Within r²SCAN, Ni at the Σ9 (114)[1-10] symmetric tilt grain boundary in fcc Rh (substituting for Rh, 3.26 solute atoms per nm²) is found to have a smallest distance between an nickel atom and any rhodium atom of 2.50 Å, a shortest Ni–Ni interatomic distance of 2.69 Å, a Bader partial charge on the Ni solute of 0.22 e and a grain boundary expansion relative to the clean boundary, measured along the boundary normal of -0.08 Å. Within r²SCAN+rVV10, the band of the antisymmetric deformation of CH3 bonded to three Ru (4 modes per cell) at the reacting site before the step AlMe2* → AlMe* + Me* (earlier: AlMe3 monomer dissociates at its bond to Me) on bare ruthenium (0001) substrate (computational cell 1.0 nm² in area) (remark: such values missed their lab check in r2SCAN+rVV10; one Me had left the Al atom beforehand, which the equation doesn't show; other bonds also changed, which the equation doesn't show) is found to have a position of the band's lowest-lying mode in the harmonic approximation of 1306 cm⁻¹ and a harmonic wavenumber of the highest mode in the band of 1326 cm⁻¹. One impact of a neutral 50 eV Ar atom on β-Si3N4(0001) with 6.0 NH2 and 6.0 NH per nm² after 6.0 NH2 per nm² were exchanged for Cl (polar angle 0°, aim 0.1 Å from highest Si, trajectory clearing Cl at 1.7 Å above the top by 1.00 Å and Si at 0.1 Å below the top by 0.10 Å, T_slab = 0 K) was studied in r²SCAN molecular dynamics (remark: one trajectory, not a mean), where its max. Ar depth relative to the highest host atom (positive below, negative above) equals -0.63 Å, its shortest distance reached between the projectile and any chlorine atom equals 1.59 Å, its shortest distance reached between the projectile and any hydrogen atom equals 1.87 Å, its shortest distance reached between the projectile and any nitrogen atom equals 1.92 Å, its shortest distance reached between the projectile and any silicon atom equals 1.89 Å and its energy of the most energetic Si recoil in the target equals 1.42 eV. a SnSSe (Se-Sn-S from the bottom) on PtSe2 bilayer sliding from AbC AcB to AbC BaC stacking (stacking sequence read from the bottom up, capital letters denote anions, lattice-matched by strain) was studied in optB86b-vdW (remark: not checked against measurements), where its lattice parameter a equals 3.729 Å, its change in the vacuum-to-vacuum electric potential difference, top minus bottom equals -209.9 mV and its switchable vertical polarization in 2D (half the absolute difference in areal dipole density between the two states) equals 0.929 pC/m. The etch step (*O)3SiF + HF(g) + H2O(g) → (*O)2SiF2 + *OH + H2O(g) (HF breaking the Si-O back bond, with H2O as the proton's relay; biaxially strained by -2%) on α-cristobalite SiO2(101) with 4.9 single silanols per nm² (1.57 nm² cell) was studied in rev-vdW-DF2//r²SCAN+rVV10 (remark: not checked against measurements), where its E(slab with both reactants co-adsorbed) − E(slab) − ΣE(isolated molecules) equals -1.26 eV, its ΣE(isolated products) − ΣE(isolated reactants) equals 0.31 eV, its energy of reaction for the most favourable site examined, with reactants and products at infinite separation equals -0.39 eV and its final-state energy relative to the separated reactants (products still adsorbed) equals -0.35 eV. Within GGA-PBEsol, aluminum-doped tetragonal ZrO2 (space group P42/nmc) with Al on 12.5% of its cation sites and compensating vacancies on 3.12% of its O sites (in-plane lattice fixed to the polar phase's (111) plane at -2% biaxial strain, most stable orientation of this phase, one Zr28Al4O62 special quasirandom structure) (remark: not checked against measurements; the tetragonal cell is distorted, and is tetragonal only on average) is found to have an average high-frequency dielectric constant ε_∞ of 5.25. Within r²SCAN ΔSCF, Al on Hf's site next to Ca on Hf's site in monoclinic HfO2 (P21/c) (charge -3, atom: O with 1 Al at 1.82 Å, 1 Hf at 2.01 Å and 1 Ca at 2.31 Å, 1.8 Å from the defect) (remark: such values missed their lab check) is found to have a ΔE_B(O 1s) relative to the same site in the perfect lattice of -1.43 eV, an O 1s core-level binding energy shift relative to the average over O sites in the perfect crystal of -1.67 eV, an initial-state contribution to the O 1s core-level shift relative to the same site in the perfect crystal of -1.60 eV and a final-state relaxation contribution to the O 1s BE shift from the perfect-lattice value at the same site of 0.17 eV. Interstitial N at the ⟨100⟩ edge dislocation in W (wolfram) (Im-3m, no. 229) (b = ⟨100⟩, line direction ⟨011⟩, slip plane (011), defect spacing of 8.9 Å along the line) was studied in r²SCAN on PBEsol geometries (remark: this method missed its lab check), where its E_b to the dislocation, positive if attractive equals 3.40 eV.